Computed values

At the HSE level, a defect pair of a substitutional Ca impurity at the Zr site and H in an interstitial position (Ca_Zr–H_i) in monoclinic zirconium dioxide [P2_1/c] (ground-state structure at each charge state q) (remark: the pair may not be bound; it may have changed its form; not checked against measurements) shows a Fermi level above EV at which the stable charge state changes between -1 and -3, with -2% biaxial strain in the (001) plane of 4.548 eV. According to HSE, a defect pair of a Si-on-Hf antisite defect and a Si-on-Hf antisite defect (Si_Hf–Si_Hf) in zircon-type hafnium silicate (ground-state structure at each charge state q) (remark: it may have changed its form; not checked against measurements) has a Fermi level above EV at which the stable charge state changes between 0 and -2, with -2% biaxial strain in the (001) plane of 4.401 eV. At the HSE level, Cu on Zn's site next to In on Zn's site in wurtzite ZnO [P63mc] (in its lowest form at each charge) (remark: a doubtful electronic state; its two charges lie on unlike sites or axes; it may have changed its form; not checked against measurements) shows a Fermi level above EV at which the stable charge state changes between +1 and 0, with -2% biaxial strain in the (001) plane of 2.340 eV.